Simulation summary

amorphous In-Ga oxide (In:Ga = 1:1), mean spectrum of 8 random O atoms, defect-free, quenched sample 6, 1 eV broadening, energy scale calibrated to ZnO's measured peak; r2SCAN with half a core hole (remark: such values missed their lab check; a learned potential made the glass); O K-edge absorption onset at a cross section of 0.25 Mb: 531.93 eV; centroid energy of the O K-edge absorption spectrum between 528 and 548 eV: 538.76 eV; O K-edge absorption peak energy (single peak): 538.5 eV